Formula & Space group & Case & Theory & Remark & Result \\
\hline
AgAlSnS$_{4}$ & I$\bar{4}$ & - & PET-OMat-S (machine-learned potential) & - & mean atomic volume 24.8 Å3/atom \\
tetragonal SrC$_{2}$ & I4/mmm & -2.4% biaxial strain in the (110) plane & PBEsol & - & lowest Γ-point phonon frequency excluding acoustic modes (imaginary reported as negative) 172.2 cm⁻¹ \\
In3IrAu2 & P4/mmm & - & PBEsol & - & calculated bandgap energy 0.00 eV \\
Cs$_{2}$InP & Amm2 & - & r²SCAN & - & average electron effective mass 0.84 mₑ \\
RbKHgSe & I$\bar{4}$m2 & - & AFQMC & - & E$_{coh}$ 2.091 eV per atom \\
Ni$_{2}$PtFe & P4/mmm & - & r²SCAN & - & magnetic moment 1.33 μ_B/atom \\
MgZn$_{3}$STe$_{3}$ & Pmm2 & - & PBEsol & doubtful & m$_{h}$* (harmonic average over directions) 0.529 mₑ \\
MgSnBr6 & R-3 & +3% biaxial strain in the (0001) plane & r2SCAN+D3(BJ) & without LO-TO splitting & highest phonon wavenumber at q = 0 (without LO–TO splitting) 222 cm⁻¹ \\
zircon-type LaVO$_{4}$ & - & - & PBEsol & - & elastic stiffness constant C$_{44}$ 34.35 GPa; Voigt-Reuss-Hill Poisson ratio ν$_{VRH}$ 0.364; polycrystalline P-wave velocity 5.878 km s⁻¹; transverse acoustic velocity v$_{T}$ in polycrystalline form 2.720 km s⁻¹; Debye temperature from elastic wave velocities 370.5 K \\
AsPO$_{4}$ & Cmcm & - & HSE06 & - & heat of formation -1.72 eV per atom \\
NaLiTeO4 & I-4 & +1.6% uniaxial strain along [110] & B3LYP & - & lowest Γ-point phonon frequency excluding acoustic modes (imaginary reported as negative) 143.6 cm⁻¹ \\
CrSnO$_{2}$ & P6$_{3}$/mmc & - & PBEsol & - & lowest Γ-point phonon frequency excluding acoustic modes (imaginary reported as negative) 35.73 cm⁻¹ \\
Ca$_{2}$PbCl$_{6}$ & C2/m & on the lattice of Ca2PbBr6 & revTPSS & - & calculated bandgap energy 4.10 eV \\
Ba3LaO4 & I4/mmm & - & MACE-MPA-0 (machine-learned potential) & - & B$_{0}$ 61 GPa \\
Ba$_{2}$AlInO$_{5}$ & Fmm2 & - & PBEsol & - & average electron effective mass 0.43 mₑ \\
CdO & Fm$\bar{3}$m & -0.75% biaxial strain in the (110) plane & PET-OMAD-S (machine-learned potential) & - & ΔE vs. the undeformed cell 0.906 meV per atom; direction-averaged in-plane stress σ$_{ip}$ (positive for tension) -1.491 GPa \\